DFT results

Formula & Space group & Theory & Result \\
\hline
Hf4Co2In3Ga2 & P2/m & r²SCAN & mean Bader basin volume (Hf) 15.2 Å³; mean Bader basin volume (Co) 16.2 Å³; mean Bader basin volume (In) 23.8 Å³; mean Bader basin volume (Ga) 20.1 Å³ \\
monoclinic Ba$_2$Co(OH)$_6$ & P2$_1$/c, monoclinic & r²SCAN+U & mean Bader basin volume (Ba) 22.9 Å³; mean Bader basin volume (Co) 9.7 Å³; mean Bader basin volume (O) 15.0 Å³; mean Bader basin volume (H) 2.4 Å³ \\